Simulation summary

With AM05, we obtain for a freestanding sheet of SnCdSSe (on the lattice of SnGeSSe) a density of states within about 0.2 eV of the Fermi level of 0.115 states/eV per atom.
Calculations on Mg3Zn3S5Se (space group P3m1) (-2.25% uniaxial strain along [11-20]) with LAK yield a calculated smallest direct gap of 2.723 eV.
Calculations on HfSi$_3$C$_2$Ge$_2$ (space group Cm) with PET-MAD-S 1.6 (machine-learned potential) yield a shear modulus (Hill average) of 72.36 GPa and a Young's modulus (Hill average) of 181.9 GPa.
With GLLB-SC, we obtain for cubic SnHfO$_3$ (at 3 GPa) an electron effective mass of 0.31 m_e.
With LDA, we obtain for InCl (space group Cmcm) a shear modulus (Hill average) of 10.44 GPa and a Young's modulus (Hill average) of 27.83 GPa.
With PET-MAD-S 1.6 (machine-learned potential), we obtain for InGaO$_3$ (space group Cm) (+2% uniaxial strain along [010]) an energy relative to the unstrained cell of 3.155 meV/atom and a uniaxial stress, positive in tension of 4.233 GPa.
With PET-OMAD-S (machine-learned potential), we obtain for LiIn3 (space group Pm-3m) a bulk modulus of 40 GPa.
With SevenNet-0 (machine-learned potential), we obtain for TaNbCo6 (space group P4/mmm) (+2.4% biaxial strain in the (100) plane) a volume of 12.3 Å³/atom.
With GGA-PBE, we obtain for Zr$_2$CN (space group P4/mmm) (+3% uniaxial strain along [001]) a calculated band gap of 0.00 eV.
With MACE-MPA-0 (machine-learned potential), we obtain for TiMo$_2$SnS$_8$ (space group C2/m) (+2.25% uniaxial strain along [100], other dimensions held) an energy relative to the unstrained cell of 2.738 meV/atom and a uniaxial stress, positive in tension of 1.856 GPa.
With LDA, we obtain for SrNbO$_2$Se (space group P4/mmm) (at 5 GPa) a change in volume of -3.546 %.
With GGA-PBEsol, we obtain for CdAgCu (space group Imma) (+2% biaxial strain in the (010) plane, other dimensions held) a mean distance to the nearest neighbour of 2.705 Å, a shortest distance from Cd to its first shell of neighbours of 2.969 Å and a longest distance from Cd to its first shell of neighbours of 3.256 Å.